First-principles data

The (110) surface of ZnSiSb2 (I-42d) (12.8 Å film) was studied in MS1, where its electron affinity equals 4.43 eV. Br substituting for Cl (next to 1 Co) in Cs3CoCl5 (I4/mcm) (1 in 20) was studied in r²SCAN+rVV10, where its total magnetic moment per cell equals 12 Bohr magnetons and its largest on-site spin moment equals 2.559 Bohr magnetons. Within r²SCAN+SOC, the ZrRh8Sb2(001) surface (Immm) (film 12.1 angstroms in thickness) is found to have a mean density of states in a window of roughly ±0.2 eV centred on E_F of 0.994 states/eV per atom. Ca2GeO4 (calcium orthogermanate) (Fddd) was studied in optB86b-vdW, where its enthalpy of formation equals -2.76 eV atom⁻¹.